With DFT (r2SCAN), we obtain for Na4MgAlAs3 (sodium magnesium aluminum arsenide) (space group P2_1/c) a bulk modulus of 40 GPa. With DFT (r2SCAN), we obtain for AuGeP (space group R3m) a bulk modulus of 77 GPa. Calculations on the Mg-Cu-Zn compound MgCu6Zn5 (space group P3m1) with DFT (r2SCAN) yield a bulk modulus of 109 GPa. Calculations on Pd3P4S2 (space group P21/c) with r2SCAN+rVV10 yield a bulk modulus of 82 GPa. Calculations on half-Heusler ZrNiGe (space group F-43m) with DFT (r2SCAN) yield a bulk modulus of 150 GPa. Calculations on LuB3C (space group P4/mbm) with DFT (r2SCAN) yield a bulk modulus of 211 GPa. Calculations on Cs3SrSiS4Br (space group P2_1/c) with DFT (r2SCAN) yield a bulk modulus of 15 GPa. With r2SCAN+U, we obtain for Ni5O8 (nickel oxide) (space group R-3m) a bulk modulus of 131 GPa.